Calculated properties

Formula  Case  Theory  Remark  Result
α-quartz SiO2(10-10) with 7.6 vicinal silanols per nm²  surface O atom (bonded to H and Si, and to Hf of the adsorbate; donating an H bond to Cl; level with the adsorbate-free surface's top heavy atom; one of 2 alike) beside the adsorbed product of the step O-H* + HfCl4 → O-HfCl3* + HCl, coverage 0.76 per nm²  r2SCAN ΔSCF on r2SCAN+rVV10 geometries  its lab check passed, but had no case like this; the product may have lower forms  O 1s BE (vs. E_vac of the adsorbate-free surface, one-point calibration to experiment) 538.95 eV; binding energy offset of the oxygen 1s photoemission peak from the substrate's own peak 0.83 eV; initial-state O 1s chemical shift referenced to the substrate signal 0.65 eV; final-state term of ΔEB(O 1s) relative to the substrate peak 0.18 eV
clean (001) face of HfO₂ in the monoclinic phase  surface O atom (bonded to 2 Hf, and to B of the adsorbate; 0.1 Å below the adsorbate-free surface's top heavy atom; one of 2 alike) beside reacted BCl3 (split into BCl2 (on Hf and O) and Cl (on Hf)), 0.95 nm⁻² coverage  r2SCAN ΔSCF on r2SCAN+rVV10 geometries  its lab check passed, but had no case like this; the surface is metastable, as it has a lower form; other products may be lower  O 1s BE (vs. E_vac of the adsorbate-free surface, one-point calibration to experiment) 536.73 eV; binding energy offset of the oxygen 1s photoemission peak from the substrate's own peak 0.68 eV; initial-state O 1s chemical shift referenced to the substrate signal 0.05 eV; final-state term of ΔEB(O 1s) relative to the substrate peak 0.63 eV
a-Al₂O₃ functionalized with OH at 7.2 groups/nm²  surface O atom (bonded to H and 2 Al; donating an H bond to O; 2.5 Å below the adsorbate-free surface's top heavy atom) beside intact adsorbed pyrrole, 0.90 nm⁻² coverage  PBEsol ΔSCF on r2SCAN+rVV10 geometries  one small patch, and a learned potential made the glass; the surface is metastable, as it has a lower form; a bond of the surface opens  O 1s BE (vs. E_vac of the adsorbate-free surface, one-point calibration to experiment) 537.64 eV; binding energy offset of the oxygen 1s photoemission peak from the substrate's own peak 1.60 eV